Simulation summary

LaNb2Al4 [I4/mmm], Ta substituting for Nb, 1 in 8 | DFT (PBEsol) | density of states within about 0.4 eV of the Fermi level 0.699 states/eV per atom
IrIn6 [P4/mmm], Cu incorporated on the Ir sublattice, substitution level 1/4 | DFT (r2SCAN) | density of states within about 0.4 eV of the Fermi level 0.444 states/eV per atom
(110)-oriented Sc4Ni5Zn surface [P4/mmm], thickness t = 6.6 Å | hybrid DFT (HSE06) | computed band gap 0.0 eV
Sc2RuNi [P4/mmm], Cu incorporated on the Ni sublattice, substitution level 1/8 | hybrid DFT (HSE06) | density of states within about 0.4 eV of the Fermi level 0.323 states/eV per atom